First-principles data

trigonal BaMnWO6 (space group No. 149) by WC -> magnetic moment 0.33 μB/atom
triclinic CuV2O6 (space group No. 2), uniaxially strained by +1% along [001], zero transverse strain by HSEsol -> magnetic moment 0.11 μB/atom